crystal; space group; system; method; remark; result
Cs₂Ga₂As₂O; C2/m; -; DFT-HSE06; -; lowest optical phonon frequency at Γ (imaginary shown as negative) 46.44 cm^-1
Pt₂Ge; I4/mmm; -; PET-MAD-S 1.6 (machine-learned potential); without LO-TO splitting; highest-frequency Γ mode without LO–TO splitting 227 cm^-1
Hf₃C; Immm; -; DFT-HSE06; -; volume 18.4 Å³ per atom
Na₂RuClBr₅; I4mm; -; DFT-PBEsol; -; lowest optical phonon frequency at Γ (imaginary shown as negative) -49.46 cm^-1
CsTlO₂; R-3m; -; r2SCAN+D3(BJ)-ATM; -; conduction-band effective mass 0.32 m₀
Zn₂OCl₂; P-3m1; -; HSE06+D3; without LO-TO splitting; highest-frequency Γ mode without LO–TO splitting 426 cm^-1
zirconium orthogermanate (ZrGeO₄); I4₁/amd; -; LAK; -; hole eff. mass (directional harmonic avg.) 2.631 m₀
Ga₅AlN₅As; P3m1; -; DFT-PBEsol; -; "Voigt–Reuss–Hill shear modulus 69.83 GPa; modulus of elasticity (Hill average) 180.9 GPa; stiffness matrix element C11 243.5 GPa; stiffness matrix element C12 94.38 GPa; stiffness matrix element C13 91.20 GPa; stiffness matrix element C33 289.4 GPa"
HfCuGaAl; Pmmm; -; DFT-HSE06; -; bulk modulus 119 GPa
Rb₂ZnF₆; Fm-3m; -; DFT-PBEsol; -; lowest optical phonon frequency at Γ (imaginary shown as negative) 80.41 cm^-1
Mg₃ZnO₄; P4/nmm; biaxially strained by -0.75% in the (001) plane; DFT-PBEsol; without LO-TO splitting; highest-frequency Γ mode without LO–TO splitting 651 cm^-1
Cu₂WBr₆; R-3; -; rVV10; -; "stiffness matrix element C33 34.47 GPa; stiffness matrix element C44 5.53 GPa; Poisson's ratio (Voigt–Reuss–Hill average) 0.332"
Cd₂Zn₃S₂Se₃; Imm2; -; DFT-r2SCAN; -; conduction-band effective mass 0.14 m₀
Hf₃Zr₂S₆Se₄; P3m1; pressurized to 1 GPa; rev-vdW-DF2; -; volume 22.8 Å³ per atom
K₃MgCoBiO₆; C2; -; AM05; -; net magnetization 0.25 μB/atom
half-Heusler LiMgAs; -; -; DFT-r2SCAN; -; "directionally averaged lattice thermal conductivity κL at 300 K 11.08 W/mK; average lattice thermal conductivity of the isotopically pure crystal at 300 K 11.36 W/mK"